First-principles data

Mo₄V₃Ta (space group Pmmm, no. 47); MS0; formation enthalpy -0.1 eV per atom